Simulation summary

monoclinic Sn<sub>2</sub>VO<sub>6</sub> in P2<sub>1</sub>/c, no. 14; r2SCAN+U+rVV10 (remark: the magnetic order is undecided); net magnetization: 0.11 Bohr magnetons per atom